DFT results

Within r²SCAN+rVV10, Li2PtS3 (space group C2/m) is found to have a S Bader charge of -0.79 e.